Task: estimate the r2SCAN+rVV10 result for IrTe5 in C2/m.
Answer: intraband plasma frequency 4.75 eV, √⟨v_F²⟩ 7.40 ×10⁵ m/s, ρλ 17.9 ×10⁻¹⁶ Ω m², minimum plasma frequency 4.53 eV, largest principal plasma frequency 4.92 eV and figure of merit ρλ along the optimal transport axis 16.2 ×10⁻¹⁶ Ω m²

Task: estimate the r2SCAN+rVV10 result for La2IrCl in R-3m.
Answer: density of states at the Fermi level with spin-orbit coupling 0.32 per eV per atom and cohesive energy including spin-orbit coupling 5.61 eV atom⁻¹

Task: estimate the DFT-HSE06 result for KAuNpS3 in Cmcm.
Answer: theoretical E_gap 2.00 eV

Q: What does DFT-r2SCAN give for Y2MgPt4Al3 in P-4m2?
A: The Y 4d partial density of states at the Fermi level per eV per Y atom is 0.79, the Pt 5d partial density of states at the Fermi level per eV per Pt atom is 0.21 and the Al 3p partial density of states at the Fermi level per eV per Al atom is 0.46.

Q: What does DFT-r2SCAN give for Y2Pd2In3 in C2/m?
A: The volume-normalized absorption cross section of a small nanosphere in water (400–700 nm) is 20 μm²/μm³ and the volume-normalized absorption cross section of a small nanosphere in water (700–1350 nm) is 5.9 μm²/μm³.

Q: What does DFT-r2SCAN give for Hf3Ni12Sn in P4/mmm?
A: The ρλ along the worst axis is 146 ×10⁻¹⁶ Ω m².

Q: What does r2SCAN+U give for layered LiCoO2?
A: The principal component of the electric field gradient at the lithium site is 0.024 ×10²¹ V/m², the asymmetry parameter η of the Li EFG tensor is 0.00, the Li quadrupolar coupling magnitude is 0.023 MHz, the highest-frequency Li NQR line is 0.011 MHz, the principal component of the electric field gradient at the cobalt site is 0.043 ×10²¹ V/m² and the asymmetry parameter η of the Co EFG tensor is 0.00.

Q: What does r2SCAN+rVV10 shifted to the HSE06 gap give for Cs2CeAcS4 in P2/m?
A: The RI (λ = 589 nm, ⊥ ab plane) is 1.97, the real part of the refractive index for E ∥ b at 589 nm is 2.03 and the refractive index along the a axis at 589 nm is 2.04.

Task: estimate the DFT-r2SCAN result for Ti5Ga2Sb2 in Cmce.
Answer: Sb quadrupolar coupling magnitude 105 MHz and highest-frequency Sb NQR line 29.6 MHz

Q: What does DFT-r2SCAN give for CuIn2F8 in C2/m?
A: The enthalpy of formation is -2.51 eV atom⁻¹.

Task: estimate the DFT-r2SCAN result for URh2B2C in I4/mmm.
Answer: ρλ along the worst axis 24.3 ×10⁻¹⁶ Ω m²

Task: estimate the DFT-r2SCAN result for AgBi6O4(PO4)4 in P-1.
Answer: magnetic moment 0.03 μB/atom

Q: What does DFT-r2SCAN give for BaAl2GeSi in P3m1?
A: The shear modulus G is 38.8 GPa, the modulus of elasticity in tension is 95.4 GPa, the Poisson ratio is 0.23, the crystallographic density D_x is 3.95 g/cm3, the bulk modulus is 58.7 GPa and the universal anisotropic index is 0.57.

Task: estimate the r2SCAN+rVV10 result for C7H14Cl2N6OS2 in P-1.
Answer: n(N 2p) per atom summed over filled states 3.8, mean energy of the filled nitrogen 2p states measured from the valence band edge -5.25 eV, n(S 3p) per atom summed over filled states 3.9, mean energy of the filled sulfur 3p states measured from the valence band edge -2.93 eV, n(Cl 3p) per atom summed over filled states 5.7 and mean energy of the filled chlorine 3p states measured from the valence band edge -0.79 eV

Q: What does DFT-r2SCAN give for La2Bi2OS4F in P-4m2?
A: The density of states at the Fermi level with spin-orbit coupling is 0.24 per eV per atom.

Q: What does r2SCAN+rVV10 give for C14H20O2 in P21/c?
A: The b-axis electron effective mass is 11 mₑ, the electron effective mass at 21° from the normal to the bc plane is 13 mₑ and the [10−1]-direction electron mass is 19 mₑ.